According to LDA, ZrTi3O8 (Cm) has a mean atomic volume of 12.2 Å³ per atom.

According to LDA, NaCl-type BaTe (under uniaxial strain of +1.2% in the [001] direction) has a ΔE vs. the undeformed cell of 1.290 meV/atom and an applied uniaxial stress (σ > 0 for tension) of 0.965 GPa.